Relaxed structures from a DFT study of a free-standing 0.98 nm diameter [001] nanowire of Cu3Al (Pmmn); with the a axis shorter than b, 28 atoms per repeat

They can include metastable forms, forms that only their symmetry keeps from distorting, and reference structures, such as a clean host or a free molecule. Many lattices were held, and may come from another functional.

A wire (7 Al and 21 Cu atoms), relaxed in PBEsol:
28
Lattice="4.4724 0 0 0 20.2 0 0 -10.1 17.4937" pbc="T F F"
Cu 3.721 6.031 4.447
Cu 0.737 4.042 4.468
Cu 2.982 3.977 5.503
Al 1.459 6.146 5.491
Al 1.546 1.985 5.696
Cu 2.994 8.064 5.737
Cu 3.758 1.958 6.846
Cu 0.706 4.059 6.9
Cu 3.738 6.084 6.896
Cu 0.756 8.144 6.875
Al 2.941 3.974 8.076
Cu 1.514 6.087 8.114
Cu 1.489 1.899 8.156
Al 2.979 8.324 8.164
Cu 3.716 1.882 9.343
Cu 3.754 6.084 9.34
Cu 0.707 3.981 9.414
Cu 0.747 8.218 9.359
Cu 2.958 4.058 10.572
Al 1.493 6.062 10.617
Cu 2.995 8.13 10.628
Al 1.488 1.866 10.685
Cu 3.715 2.058 11.777
Cu 0.764 8.056 11.776
Cu 3.737 6.146 11.924
Cu 0.75 3.952 11.974
Al 2.999 4.106 13.078
Cu 1.48 6.027 13.055

A wire (7 Al and 21 Cu atoms), relaxed in r2SCAN:
28
Lattice="4.4724 0 0 0 20.2 0 0 -10.1 17.4937" pbc="T F F"
Cu 3.687 6.039 4.431
Cu 0.697 4.042 4.465
Cu 2.94 3.994 5.508
Al 1.433 6.165 5.485
Al 1.524 1.982 5.682
Cu 3.005 8.081 5.738
Cu 3.737 1.961 6.814
Cu 0.691 4.069 6.904
Cu 3.733 6.1 6.889
Cu 0.774 8.17 6.887
Cu 1.461 1.885 8.136
Al 2.932 3.965 8.075
Cu 1.526 6.099 8.112
Al 3.009 8.358 8.175
Cu 3.685 1.862 9.34
Cu 3.767 6.084 9.34
Cu 0.7 3.971 9.419
Cu 0.776 8.231 9.373
Cu 2.949 4.044 10.578
Al 1.51 6.056 10.618
Cu 3.025 8.137 10.639
Al 1.453 1.834 10.664
Cu 3.681 2.046 11.784
Cu 0.797 8.054 11.8
Cu 3.773 6.136 11.92
Cu 0.783 3.918 11.981
Al 3.049 4.108 13.092
Cu 1.527 6.01 13.064
